Computed values

With PET-OMAD-S (machine-learned potential), we obtain for LiCaRuGa3 [R3m] (+1.5% biaxial strain in the (0001) plane, other dimensions held) an energy relative to the unstrained cell of 3.922 meV/atom and a mean in-plane stress, positive in tension of 2.374 GPa.

Calculations on HfZrTi<sub>2</sub>S<sub>8</sub> [P3m1] (under uniaxial strain of -2% in the [11-20] direction) with LDA yield an energy relative to the unstrained cell of 3.528 meV/atom and a uniaxial stress, positive in tension of -2.888 GPa.

Calculations on ZnSiN2 [I-42d] (+0.5% biaxial strain in the (001) plane) with r2SCAN yield an energy relative to the unstrained cell of 0.445 meV/atom and a mean in-plane stress, positive in tension of 1.417 GPa.

With PET-MAD-S 1.6 (machine-learned potential), we obtain for gallium(III) nitride (GaN) (+6.75% shear, axes [1-100] and [11-20]) an energy relative to the unstrained cell of 17.81 meV/atom and a shear stress of 7.517 GPa.

Calculations on Sc<sub>2</sub>SSe<sub>2</sub> [Immm] ((001)-plane biaxial strain: +1.5%) with MS0 yield an energy relative to the unstrained cell of 4.109 meV/atom and a mean in-plane stress, positive in tension of 2.149 GPa.

Calculations on K<sub>2</sub>Na<sub>2</sub>MgZn<sub>3</sub>P<sub>4</sub> [Fmm2] (under uniaxial strain of +1% in the [100] direction) with PBEsol+U yield an energy relative to the unstrained cell of 0.456 meV/atom and a uniaxial stress, positive in tension of 0.758 GPa.

Calculations on Cs<sub>5</sub>AgCl<sub>4</sub> [I4/mmm] (under uniaxial strain of +1.6% in the [001] direction) with r2SCAN yield an energy relative to the unstrained cell of 0.918 meV/atom and a uniaxial stress, positive in tension of 0.396 GPa.

With PBEsol, we obtain for bismuth(III) selenide (Bi<sub>2</sub>Se<sub>3</sub>) [P2<sub>1</sub>/m] ((100)-plane biaxial strain: -3%) an energy relative to the unstrained cell of 10.84 meV/atom and a mean in-plane stress, positive in tension of -1.923 GPa.

With optB88-vdW, we obtain for CaCdAsH [P6<sub>3</sub>mc] (under uniaxial strain of +1.5% in the [11-20] direction) an energy relative to the unstrained cell of 1.044 meV/atom and a uniaxial stress, positive in tension of 1.075 GPa.

Calculations on 3R-MoSe2 [R3m] (-1% uniaxial strain along [11-20]) with rVV10 yield an energy relative to the unstrained cell of 1.001 meV/atom and a uniaxial stress, positive in tension of -1.522 GPa.

With PET-MAD-S 1.6+D3(BJ) (machine-learned potential), we obtain for Mg<sub>3</sub>CdO<sub>4</sub> [Pmmm] (uniaxial ε_[100] = +1.5%, ε<sub>⊥</sub> = 0) an energy relative to the unstrained cell of 2.025 meV/atom and a uniaxial stress, positive in tension of 4.196 GPa.

Calculations on 3R-YCuO<sub>2</sub> (under uniaxial strain of +2% in the [11-20] direction) with r2SCAN yield an energy relative to the unstrained cell of 2.828 meV/atom and a uniaxial stress, positive in tension of 2.943 GPa.

Calculations on 2H-silicon carbide [P6<sub>3</sub>mc] ((11-20)-plane biaxial strain: +0.75%) with GFN1-xTB (tight binding) yield an energy relative to the unstrained cell of 1.803 meV/atom and a mean in-plane stress, positive in tension of 3.388 GPa.

With r2SCAN, we obtain for LaGeN<sub>2</sub>F [Cmcm] (under uniaxial strain of -1.6% in the [100] direction) an energy relative to the unstrained cell of 1.542 meV/atom and a uniaxial stress, positive in tension of -1.948 GPa.

Calculations on Co<sub>2</sub>PtNiAlSi [I2<sub>1</sub>2<sub>1</sub>2<sub>1</sub>] ((100)-plane biaxial strain: -1%) with PET-OMAD-S (machine-learned potential) yield an energy relative to the unstrained cell of 2.028 meV/atom and a mean in-plane stress, positive in tension of -2.476 GPa.

With PET-MAD-S 1.6 (machine-learned potential), we obtain for germanium diselenide (GeSe<sub>2</sub>) [I-42d] ((110)-plane biaxial strain: +1.5%) an energy relative to the unstrained cell of 1.651 meV/atom and a mean in-plane stress, positive in tension of 0.622 GPa.

Calculations on RbKZnSn [P2<sub>1</sub>/m] (+3.6% (001) biaxial strain, out-of-plane dimension fixed) with CHGNet 0.3.0+D3(BJ) (machine-learned potential) (remark: doubtful: it relaxed to a cell whose proportions differ from the given one's by over 8%) yield an energy relative to the unstrained cell of 7.030 meV/atom and a mean in-plane stress, positive in tension of 0.823 GPa.

With PET-OMat-S (machine-learned potential), we obtain for B2 NiMn [Pm-3m] (under uniaxial strain of -1.6% in the [110] direction) an energy relative to the unstrained cell of 1.064 meV/atom and a uniaxial stress, positive in tension of -1.551 GPa.

With HSE06, we obtain for Sn<sub>2</sub>GeSi<sub>2</sub> [R-3m] ((0001)-plane biaxial strain: -1.6%) an energy relative to the unstrained cell of 6.343 meV/atom and a mean in-plane stress, positive in tension of -2.342 GPa.

Calculations on cadmium telluride (CdTe) (under uniaxial strain of +0.5% in the [111] direction) with Stillinger-Weber (force field) yield an energy relative to the unstrained cell of 0.158 meV/atom and a uniaxial stress, positive in tension of 0.298 GPa.

Calculations on silver tungsten sulfide (Ag<sub>2</sub>WS<sub>4</sub>) [I-42m] (uniaxial ε_[100] = +3%, ε<sub>⊥</sub> = 0) with rVV10 yield an energy relative to the unstrained cell of 4.538 meV/atom and a uniaxial stress, positive in tension of 1.870 GPa.

With r2SCAN, we obtain for KLuO2 [P63/mmc] (+2.25% shear strain between [1-100] and [11-20]) an energy relative to the unstrained cell of 1.909 meV/atom and a shear stress of 1.788 GPa.

With r2SCAN+rVV10, we obtain for magnesium telluride (MgTe) [R-3m] (under uniaxial strain of +2% in the [11-20] direction) an energy relative to the unstrained cell of 1.412 meV/atom and a uniaxial stress, positive in tension of 0.667 GPa.

With WC, we obtain for tetragonal barium peroxide [I4/mmm] (+3% shear, axes [001] and [110]) an energy relative to the unstrained cell of 1.223 meV/atom and a shear stress of 0.819 GPa.